Formula & Space group & System & Functional & Remark & Result \\
\hline
Si & Fd-3m & cleavage through a sheet of interstitial Li in the (111) plane, 1.95 Li per nm² or 1 per 4 primitive cells of the plane, neutral cell, cut between atomic planes 2.36 Å apart & PBEsol on rescaled r2SCAN geometries & not checked against measurements; may depend on the slab's thickness; less certain, as the guest may lift the face's reconstruction & change in relaxed work of separation per Li atom (bulk-to-surface segregation energy, negative if embrittling) -0.84 eV; relative change in relaxed W$_{sep}$ vs. the pure crystal -9.3 %; relaxed work of separation W$_{sep}$ (both surfaces combined) 2.57 J m⁻² \\
Ru & P63/mmc & cleavage through a sheet of Li on Ru sites in the (0001) plane, 3.95 Li per nm² or 1 per 4 primitive cells of the plane, neutral cell, cut between atomic planes 2.13 Å apart & RPBE on rescaled r2SCAN geometries & the same calculation in r2SCAN missed its lab check & change in relaxed work of separation per Li atom (bulk-to-surface segregation energy, negative if embrittling) -1.17 eV; relative change in relaxed W$_{sep}$ vs. the pure crystal -14.9 % \\